formula & space group & method & C$_{abs}$/V of a small sphere in water (400–700 nm) [μm²/μm³] & C$_{abs}$/V of a small sphere in water (700–1350 nm) [μm²/μm³] \\
\hline
PdPt2P & Cmcm & r2SCAN & 15 & 4.8 \\
intermetallic Ir$_{6}$Zn$_{5}$Ga & Immm & r2SCAN & 21 & 5.8 \\
intermetallic TaNbZn$_{4}$ & F$\bar{4}$3m & r2SCAN & 14 & 5.0 \\
intermetallic Hf$_{2}$WGa$_{2}$ & P4/mbm & r2SCAN & 12 & 7.2 \\
quadruple perovskite SmCu3Mn4O12 & Im-3 & r²SCAN+U & 7.6 & 3.7 \\
intermetallic LaRh$_{5}$ & Imma & r2SCAN & 12 & 3.2 \\
intermetallic YNi$_{6}$Ga$_{4}$ & P$\bar{6}$m2 & r2SCAN & 21 & 4.9 \\
barium carbide (BaC$_{8}$) & P6/mmm & r2SCAN & 59 & 6.2 \\
intermetallic La$_{5}$Al$_{4}$ & C2/m & r2SCAN & 16 & 4.3 \\
yttrium nickel germanide (Y$_{3}$Ni$_{2}$Ge$_{3}$) & Cmcm & r2SCAN & 15 & 6.0 \\
intermetallic Ca$_{2}$Ru$_{2}$Ga & Immm & r2SCAN & 15 & 5.2 \\
Hf$_{4}$GaC$_{2}$Se & P$\bar{6}$m2 & r2SCAN & 18 & 5.5 \\
intermetallic YSc$_{2}$Ru & Immm & r2SCAN & 16 & 6.3 \\
intermetallic Ca$_{2}$Zn$_{15}$In$_{2}$ & R$\bar{3}$m & r2SCAN & 7.8 & 3.0 \\
Sc8CAs3Te4 & R-3m & r2SCAN & 10 & 6.1 \\
intermetallic Ti$_{3}$Ru$_{4}$In & R$\bar{3}$m & r2SCAN & 6.8 & 2.2 \\
intermetallic Zr$_{6}$WIr$_{5}$ & Immm & r2SCAN & 13 & 4.8 \\
intermetallic ScPdPtIn & F$\bar{4}$3m & r2SCAN & 25 & 5.1 \\
copper silicide (Cu$_{2}$Si) & I4$_{1}$/amd & r2SCAN & 17 & 3.0 \\
palladium iridium telluride (PdIrTe$_{4}$) & P2/m & r²SCAN+rVV10 & 16 & 4.6 \\
RhPtBi2 & P-3m1 & r2SCAN & 17 & 3.4 \\
Ni$_{7}$AlSb$_{2}$As$_{2}$ & I4/mmm & r2SCAN & 17 & 3.2 \\
Ba4SbP & P4/mmm & r²SCAN+rVV10 & 9.5 & 5.4 \\
terbium palladium silicide TbPd2Si2 & I4/mmm, tetragonal & r2SCAN & 27 & 5.9 \\
intermetallic MgZr$_{3}$Rh$_{2}$ & P4mm & r2SCAN & 13 & 5.3 \\
intermetallic Rh$_{3}$Ir & P4/mmm & r2SCAN & 6.3 & 1.5 \\
intermetallic Zn$_{4}$Ga$_{2}$Al$_{3}$ & P3m1 & r2SCAN & 2.1 & 0.52 \\
hafnium nickel phosphide (HfNiP) & P6$_{3}$/mmc & r2SCAN & 13 & 7.7 \\
YCu2Au4 & I4/mmm & r2SCAN & 23 & 4.0 \\
intermetallic BaRhIrZn & R3m & r2SCAN & 16 & 5.1 \\
intermetallic Sc$_{3}$Mg$_{5}$ & Im$\bar{3}$m & r2SCAN & 23 & 6.4 \\
intermetallic ScNb$_{3}$Ru$_{4}$ & Pmmm & r2SCAN & 7.7 & 4.5 \\